Simulation summary

At the DFT-LDA level, cubic PbSe2 (Pa-3) (-1.2% biaxial strain in the (111) plane) shows a calculated minimum direct band gap of 0.418 eV.